Calculated properties

According to DFT-LDA, the (10-10) surface of Ba2Ca7 (P-31m) (11.9 Å film) (remark: doubtful: it includes the strain energy of another functional's geometry) has an E_surf of 0.52 J m⁻². At the PET-OMat-S (machine-learned potential) level, the (11-20) surface of Hf4AlC2Te (P-6m2) (5.0 Å film) shows an E_surf of 1.79 J m⁻². At the HSE06 hybrid DFT level, the CaY3Zr2N6 (100) surface (No. 12) (film thickness 7.1 Å) (remark: doubtful: it includes the strain energy of another functional's geometry) shows an E_surf of 1.37 J m⁻². At the DFT (PBEsol) level, the (001) surface of VP4 (C2/c) (8.1 Å film) shows an E_surf of 1.16 J m⁻². According to PET-MAD-S 1.6 (machine-learned potential), the Hf2Ru (110) surface (No. 123) (film thickness 4.5 Å) has an E_surf of 2.00 J m⁻². At the HSE06 hybrid DFT level, the Mo2C (010) surface (No. 58) (film thickness 7.8 Å) (remark: doubtful: it includes the strain energy of another functional's geometry) shows an E_surf of 3.28 J m⁻². According to r2SCAN meta-GGA, the MgNi2Al (110) surface (No. 123) (film thickness 8.1 Å) has an E_surf of 1.56 J m⁻². At the HSE06 hybrid DFT level, the Mg6AuGa (100) surface (No. 139) (film thickness 7.4 Å) (remark: doubtful: it includes the strain energy of another functional's geometry) shows an E_surf of 0.64 J m⁻². According to r2SCAN meta-GGA, the HfTi2GeO8 (001) surface (No. 71) (film thickness 9.8 Å) has an E_surf of 0.92 J m⁻². According to DFT (PBEsol), the RhCo (10-10) surface (No. 164) (film thickness 6.8 Å) has an E_surf of 2.66 J m⁻². According to MACE-MPA-0 (machine-learned potential), the LaYNiCu (010) surface (No. 38) (film thickness 5.6 Å) has an E_surf of 0.99 J m⁻². At the HISS level, the MgHg2Zn2Se5 (100) surface (No. 119) (film thickness 8.3 Å) (remark: doubtful: it includes the strain energy of another functional's geometry) shows an E_surf of 0.32 J m⁻². At the SevenNet-0 (machine-learned potential) level, the MgSc6Ir5 (001) surface (No. 71) (film thickness 20.6 Å) shows an E_surf of 1.34 J m⁻². According to PET-OMat-S (machine-learned potential), the CaYAgAl (110) surface (No. 216) (film thickness 5.1 Å) has an E_surf of 0.70 J m⁻². According to r²SCAN+rVV10, the YHfSb (100) surface (No. 129) (film thickness 8.5 Å) (remark: doubtful: it includes the strain energy of another functional's geometry) has an E_surf of 1.61 J m⁻². At the HSE06 hybrid DFT level, the TaAu5 (100) surface (No. 12) (film thickness 17.9 Å) (remark: doubtful: it includes the strain energy of another functional's geometry) shows an E_surf of 0.91 J m⁻².